Calculated properties

With r2SCAN+D4, we obtain for La4SeSI4 [R-3m, rhombohedral] a formation energy of -1.99 eV/atom.
Calculations on Ti2GeO6 [Pnnm] with HSE yield a formation energy of -2.68 eV/atom.